Calculated properties

a 3-atom Ag cluster on monolayer 1T-SnS2, unreacted with the surface / r²SCAN+rVV10 (remark: this method missed its lab check) / energy difference between heaped or upright and flat-lying structures (former minus latter) -0.41 eV
a 6-atom Nb cluster on hydroxylated monoclinic HfO2(-111), with 2.3 terminal OH and 2.3 bridging OH per nm², unreacted with the surface / HSE06+D3(BJ)//r²SCAN+rVV10 (remark: the same calculation in r2SCAN+rVV10 missed its lab check; rests on an intact structure that is metastable against reacting with the surface; the program warned about an electronic state; the flat form isn't level) / energy difference between heaped or upright and flat-lying structures (former minus latter) -1.15 eV
a 5-atom Rh cluster on α-cristobalite SiO2(101) with 2.4 OSiMe3 and 2.4 OH per nm², unreacted with the surface / r²SCAN+rVV10 (remark: this method missed its lab check; may include a change of the surface itself; an atom lies within the surface; rests on an intact structure that is metastable against reacting with the surface; the flat form isn't level) / energy difference between heaped or upright and flat-lying structures (former minus latter) -1.42 eV
Zn_3 on TiN(111):O, with O in all sites of the next N layer, before reaction with the surface / r²SCAN+rVV10 (remark: this method missed its lab check; the heaped form may be barely stable, or a saddle; an idealized termination; the flat form isn't level) / energy difference between heaped or upright and flat-lying structures (former minus latter) 1.12 eV
6-atom W nanocluster on a bare rutile TiO2(110) support, before reaction with the surface / rev-vdW-DF2 (remark: the same calculation in r2SCAN+rVV10 missed its lab check; depends on the slab's thickness; the flat form isn't level) / energy difference between heaped or upright and flat-lying structures (former minus latter) -2.28 eV
6-atom Co nanocluster on β-Si3N4(10-10) whose surface holds 4.5 NH2 and 4.5 NH per nm², before reaction with the surface / r²SCAN+rVV10 (remark: this method missed its lab check; may include a change of the surface itself; an atom lies within the surface; the flat form isn't level) / energy difference between heaped or upright and flat-lying structures (former minus latter) -1.26 eV